Simulation summary

formula, system, method, remark, log10 of the uptake rate on Ru(0001) over that on H-terminated SiC (150 °C), log10 of the uptake rate on Ru(0001) over that on H-terminated SiC (250 °C), log10 of the uptake rate on Ru(0001) over that on H-terminated SiC (350 °C)
"bare Ru(0001) versus 4H-SiC(0001), with one H on each top Si atom", "initial uptake of bis(ethylcyclopentadienyl)ruthenium after the inhibitor aniline (100 Pa; a layer with a one-molecule gap in each cell wherever it stays), under 10 Pa of precursor", transition-state theory on r2SCAN+rVV10 (no better than guessing on published processes), "this method missed its lab check on sticking probabilities; first steps on ideal surfaces, not a film's selectivity; this approach missed its lab check on selectivity; uptake on H-terminated SiC is rough; uptake on Ru(0001) may be too high", 38.4, 31.9, 27.5